DFT results

According to DD-r2SCAN, B on C's site in 4H-SiC (P63mc) (in its lowest form at each charge) (remark: not checked against measurements) has an Ω_rel at q = 0 of 4.8 Å^3, a rate of change of formation energy with (001) in-plane biaxial tensile strain at charge 0 of -90 meV/%, a lowest slope of formation energy vs. tensile strain among defect orientations, uniaxial stress along [100], charge 0 of -65 meV/% and a highest slope of formation energy vs. tensile strain among defect orientations, uniaxial stress along [100], charge 0 of 22 meV/%. According to harmonic transition-state theory on RPBE//rev-vdW-DF2, CH3CH2O(ads) → CH3CHO(ads) + H(ads) on the Mo(110) surface has a log10 of the forward rate constant in s⁻¹ at 200 °C of 4.6, a log10 of the forward rate constant in s⁻¹ at 300 °C of 6.0, a log10 of the forward rate constant in s⁻¹ at 400 °C of 7.0 and a base-10 logarithm of the per-site reverse rate constant in s⁻¹ at 300 °C and unit coverages of 5.1. According to scalar-relativistic PBE0, an isolated pair of neutral La and Bi atoms (lowest electronic state found, classical scattering by the repulsive part of the potential, by centre-of-mass energy) (remark: not checked against measurements) has a σMT(E = 100 eV) of 6.68 Å², a σMT(E = 300 eV) of 4.21 Å², a σMT(E = 1000 eV) of 2.39 Å² and a σMT(E = 3000 eV) of 1.33 Å². According to binary-encounter-Bethe (BEB) theory on Hartree-Fock orbitals with an ωB97M-V threshold, gaseous Rh(C5Me5)(cod) (name: (1,5-cyclooctadiene)(pentamethylcyclopentadienyl)rhodium) (remark: not checked against measurements; Hartree-Fock's electronic state may differ from DFT's) has a peak value of the total electron ionisation cross-section Q_ion of 48.7 Å² and an energy of the electron-impact ionisation cross-section maximum of 75 eV. At the r2SCAN+rVV10 level, the reaction P-O + HF → P-F + H-O of one molecule with one P-O bond in amorphous phosphosilicate with a 1:8 phosphorus-to-silicon atom ratio (represented by Si32P4O74) (one typical site, d(P–O) = 1.56 Å, ∠P–O–Si = 143°, attacked P coordination 4 O, leaving O coordination 1 P + 1 Si) (remark: the glass is a bond-switching model) shows a ZPE correction to the energy of the unreacted molecule next to the bond (relative to the free gas and bare glass) of 0.07 eV and a ZPE-corrected minus uncorrected reaction energy (both measured from the free gas and the empty glass) of 0.11 eV. According to harmonic transition-state theory on r2SCAN+rVV10//rev-vdW-DF2, the reaction SiCl2N(C(CH3)(NCH(CH3)2))(CH(CH3)2)* → SiClN(C(CH3)(NCH(CH3)2))(CH(CH3)2)* + Cl* on Ni/Si-terminated NiSi(111) (remark: the same calculation in rev-vdW-DF2 missed its lab check on barriers; the surface itself rearranges; the barrier may be too low, as DFT didn't follow the whole path) has a base-10 logarithm of the per-site reverse rate constant in s⁻¹ at 300 °C and unit coverages of 2.6. According to r2SCAN-D4/SMD//B3LYP-D4, the cleavage of the Si–N bond of the silicon nitride cluster model Si(OH)3-N(SiH3)2 by HCl in aqueous solution (3 extra explicit H2O, [preassociated etchant] = 1 M, associative alternative to the lowest-energy path found) (remark: this method missed its lab check; ωB97M-V's Si-N barriers are far below those from measured etch rates) has a Gibbs free energy barrier at 25 °C (largest rise from the reactants or any preceding minimum) of 66.2 kJ/mol. According to RPBE//rev-vdW-DF2, AlH3(N(CH3)3) adsorbed on Al/Sc-terminated Al3Sc(111) precovered with 16.4 Al per nm² (1.16 nm² of surface per periodic cell) (remark: the same calculation in rev-vdW-DF2 missed its lab check on clean surfaces; the surface itself rearranges; an adsorbed state may be short-lived; it may split as it lands) has a shift in adsorption energy vs. the clean surface (positive if weaker) of 0.21 eV. At the PBEsol + dilute-defect thermodynamics level, a Rh self-interstitial in Rh2Si (#62) (remark: not checked against measurements; a host atom left its site as it relaxed; may depend on the cell's size) shows a low-T effective defect formation energy, E_f^eff, for the on-stoichiometry crystal of 4.51 eV. According to GGA-PBEsol, the band of the O-H stretch of hydrogen-bonded OH bonded to two Hf (the higher in wavenumber of 2 such; one mode per cell) at the reacting site after the step O-H* + SiMe3(NMe2) → O-SiMe3* + HNMe2 on hydroxylated m-HfO2(001) with 7.6 bridging OH/nm² (cell covering 1.1 square nanometres) (remark: not checked against measurements; the product may have lower forms; rough, from few k-points) has an in-plane IR intensity per cell (x + y) of 1500 km/mol. At the scalar-relativistic Hartree-Fock level, a two-atom system of uncharged Mg and Si in free space (b = 0 trajectory on the lowest electronic state found, as a function of relative translational energy) (remark: not checked against measurements) shows a distance of closest approach r0 at E = 1 eV of 1.994 Å, a distance of closest approach r0 at E = 3 eV of 1.814 Å, a distance of closest approach r0 at E = 10 eV of 1.510 Å, a distance of closest approach r0 at E = 30 eV of 1.136 Å, a distance of closest approach r0 at E = 100 eV of 0.812 Å and a distance of closest approach r0 at E = 300 eV of 0.594 Å. At the HSE level, Si-site W in disilicon dinitride oxide (#36) shows a maximum stable charge state, q_max of 2 e and a minimum stable charge q_min of -3 e. At the PBEsol on rescaled r2SCAN geometries level, H trapped at a vacancy of Al in TiAlN2 (I41/amd) (H next to 1 N, one Ti atom moved from its own site to a site of Al) (remark: not checked against measurements; the lone vacancy reconstructs, with one Ti atom moved from its own site to a site of Al) shows a ZPE-uncorrected E_bind(H_i–vacancy) with attraction taken as positive of 2.22 eV and an energy released when the vacancy captures an interstitial H atom (positive if exothermic, with r²SCAN zero-point correction) of 2.20 eV. According to ωB97M-V//ωB97X-D3(BJ), the gas-phase dissociative ionization e⁻ + LuMe2 → LuMe⁺ + CH3 + 2 e⁻ (remark: not checked against measurements) has a thermochemical onset at 0 K of 8.65 eV. According to r2SCAN+rVV10//rev-vdW-DF2, CH3N(CH2)CH2O(ads) → CH3N(CH2)CH2(ads) + O(ads) on the Cu(111) surface (remark: not checked against measurements) has a ΔE_rxn (species adsorbed separately) of 0.52 eV. According to ωB97M-V//ωB97X-D3(BJ), the initial complex of MoCl5 with SiH(CH3)3 on the gas-phase ligand-exchange pathway to MoHCl4 + SiCl(CH3)3 (doublet state) (remark: not checked against measurements) has a ΔH(298 K) relative to separated reactants of -40.3 kJ/mol. At the r2SCAN+rVV10 level, P substituting for Sc at the coincidence interface of Al3Sc(111) with two sheets of graphene (substituting on the most compressed Sc site, one solute atom per 0.87 nm², matched at 3:16 surface cells, rotated by 30°, graphene strained by 1.8% and 1.8%) (remark: not checked against measurements; an idealized interface, with no sites tried inside the graphene; the solute relaxes over 1 Å off that site) shows a segregation energy E_seg (zero: solute substituting in bulk Al3Sc, negative: bound) of -0.64 eV. According to PBE0-D3(BJ)/SMD//B3LYP-D4, hydrolytic cleavage of the silicon–carbon bond in Si(OH)3-CH2SiH3 (a molecular model for SiC or SiCO) by liquid water (associative mechanism, in pure water, 3 extra water molecules treated explicitly) (remark: this method missed its lab check; in ωB97M-V/SMD it lies below a neighboring minimum, so is no barrier from that side) has a ΔG_TS1 vs. isolated reactants (Si–O bond making plus 2 H transfers, T = 25 °C) of 101.8 kJ/mol. At the r²SCAN level, an a-SiO2 film with TaN(001) top and bottom electrodes and 4.0 × 10¹⁴ extra O atoms/cm² (int. 2) (remark: one small model of the interface) shows an electrode/dielectric interfacial bond density, Ta (electrode) to O (oxide) of 8.8 per nm² and an average length of interfacial Ta-O bonds between electrode and oxide of 1.99 Å. At the LAK ΔSCF on r2SCAN geometries level, a Hf atom (bonded to 5 O at 2.05 to 2.20 Å and 1 W at 2.83 Å; 2.6 Å into the amorphous HfO2 from the electrode's outer plane) in a stack of amorphous HfO2 film between (110)-oriented tungsten electrodes (remark: atoms' shifts narrowly missed their lab check; one small model of the interface; the stack has a lower, rebuilt form; the shift's zero is unsure by a few tenths of an eV; the frozen core made Hf's shifts 21% too large in test molecules) shows a ΔBE(Hf 4f) vs. the mean in amorphous HfO2 at 3–5.5 Å from the metal of -1.05 eV. According to PBEsol on rescaled r2SCAN geometries, a free-standing [111] NW (diameter 1.24 nm) of niobium (#229) (19 atoms per period) (remark: not checked against measurements) has a formation energy per atom relative to the parent bulk crystal at 0 K of 0.875 eV/atom and a surface excess energy based on nominal area at 0 K of 2.43 J/m². According to r2SCAN+rVV10, the reaction NH2* + H* → NH3(g) (recombinative desorption) at an adatom and the nearest rest atom (N-H and In-NH2) on otherwise H-passivated InN(0001) slab with the 2×2 N-adatom structure (cell cross-section 1.30 nm² parallel to the surface) (remark: this method missed its lab check on barriers; a structure isn't fully relaxed) has an effective energy barrier including the desorption step (largest climb from any state to any later state) of 2.80 eV. According to rev-vdW-DF2, AlCpI2 adsorbed on Al/Ir-terminated IrAl(110) (remark: some starts fell apart, so it may be short-lived) has an adsorbate Al–C bond length of 2.12 Å and a largest Al-I bond length inside the adsorbate of 2.75 Å. At the PBE0-D3(BJ)//ωB97X-D3(BJ) level, the gas-phase dissociation HfCl(NMe2) → HfCl + NMe2 (remark: not checked against measurements; the spin-orbit correction may lower a closed shell slightly too much) shows a bond dissociation energy at 0 K of 4.00 eV. At the CCSD(T)//ωB97X-D3(BJ) level, the gas-phase dissociative electron attachment e⁻ + Cu(OH) → Cu + OH⁻ (remark: not checked against measurements) shows a thermochemical onset at 0 K of 1.47 eV. At the B3LYP-D4/C-PCM level, Si–Si bond scission by aqueous HF2⁻ in SiH2(OH)-Si(SiH3)2GeH3 (SiGe cluster model) (with 3 extra explicit water molecules and 1 M etchant, via an associative route) (remark: this method missed its lab check; rough, as its top isn't a saddle) shows a Gibbs free energy increase at 25 °C between the two points that define the ωB97M-V barrier of 75.0 kJ/mol. At the PBE0-D3(BJ)//ωB97X-D3(BJ) level, the gas-phase dissociative electron attachment e⁻ + NiPr2 → CH3CHNCH(CH3)2 + CH3⁻ (parent molecule: diisopropylaminyl radical) (remark: not checked against measurements) shows a thermochemical onset at 0 K of 0.97 eV. According to harmonic transition-state theory on RPBE//rev-vdW-DF2, the reaction CCHCHCCHO* → CHCHCCHO* + C* on Ir(111) has a log10 of the forward rate constant in s⁻¹ at 200 °C of 1.3, a log10 of the forward rate constant in s⁻¹ at 300 °C of 3.4, a log10 of the forward rate constant in s⁻¹ at 400 °C of 4.9 and a base-10 logarithm of the per-site reverse rate constant in s⁻¹ at 300 °C and unit coverages of 4.6. At the transition-state theory on HSE06-D3(BJ)//r2SCAN+rVV10 level, the reaction Ga (adatom) + Si (top layer) → Ga (top layer) + Si (adatom) (an adatom's exchange into the top layer) on bare Si(001)-2×1 surface (cell cross-section 2.36 nm² parallel to the surface) (remark: not checked against measurements; a bare dimer is flat rather than buckled in some state) shows a log₁₀ of the first-order rate constant for barrier crossing at 400 °C, in s⁻¹ of 3.1, a log₁₀ of the first-order rate constant for barrier crossing at 600 °C, in s⁻¹ of 5.4, a log₁₀ of the first-order rate constant for barrier crossing at 800 °C, in s⁻¹ of 6.8 and a log₁₀ of the first-order rate constant for barrier crossing at 1000 °C, in s⁻¹ of 7.7. At the RPBE-D3//r2SCAN+rVV10 level, the N adatom on mixed NH2/NH3-terminated GaN(0001), 3:1 NH2:NH3 on the top Ga atoms (adsorbate density 0.95 nm^-2) (remark: not checked against measurements; the slab has an unscreened polarization field; at best metastable, as a reacted form is lower in r2SCAN+rVV10) shows an adsorbate binding energy Eb (more negative = stronger binding) of -0.11 eV and a binding energy relative to ½ N2 (negative = more stable than ½ N2) of 4.95 eV. At the HISS level, a C-vacancy complex in α-germanium (N↑ − N↓ equivalent to 2 μB at q = -2 and 1 μB at q = -3) (remark: the spin is unsure; from an extrapolated curve; such barriers missed their lab check, and real ones can be far lower) shows a classical barrier to electron trapping by the defect in charge state -2, from configuration-coordinate curves of 0.01 eV. According to ωB97M-V/C-PCM//B3LYP-D4, Ge–Si oxidation by H2O2(aq) in SiGe modeled as the GeH(GeH3)2-SiH3 cluster (3 additional explicit water molecules, 1 M etchant, stepwise oxidation) (remark: this method missed its lab check; ωB97M-V's barriers for Ge and SiGe are far above those from measured etch rates) has a Gibbs free energy barrier at 25 °C (largest rise from the reactants or any preceding minimum) of 141.4 kJ/mol and a log10(k_Eyring/s⁻¹) per bond at 25 °C with 1 mol/L etchant of -12.0.